Calculated properties

When CoCdMgAs₂O₈ (space group P1) is calculated with GGA-PBEsol (remark: doubtful: the cell and its end members may not have kept one structure), the excess enthalpy over a mechanical mixture of P1̄ Mg₂CoAs₂O₈ and P1̄ Cd₂CoAs₂O₈ is 1.516 meV atom⁻¹.